Calculated properties

180° polarization domain wall on the (100) plane of orthorhombic ZrO2 (space group No. 29, Pca2_1), tetragonal pattern, in-register polar layers, +2% biaxial strain perpendicular to the polar axis | PBEsol (remark: not checked against measurements) | EDW: 149.2 mJ/m² | energy barrier for collective wall migration by one step (O remains in its cation tetrahedron): 87.1 mJ/m² | change in polarization across the wall, with oxygen staying in its cation tetrahedron: 93.1 μC/cm²